| crystal | symmetry | method | result |
|---|---|---|---|
| MnO4V | Imma | r²SCAN+U | bulk modulus B 129 GPa |
| Be2Te3Zn | Cc | AMSET (on r²SCAN's bands) | electron mobility in the cell 168.0 cm²/(V s); hole drift mobility in the PV cell 145.9 cm²/(V s) |